DFT results

r²SCAN run on ZrC [Fm-3m], dissolved Si, rich limits set by the pure elements or spontaneous vacancies, ignoring other compounds (remark: this method missed its lab check; this route is in doubt) finished: activation energy for Zr-vacancy-mediated diffusion at equilibrium under Zr-rich conditions, referenced to the most stable site = 12.33 eV, Q (V_Zr mechanism, equilibrium, C-rich, from the most stable site) = 8.90 eV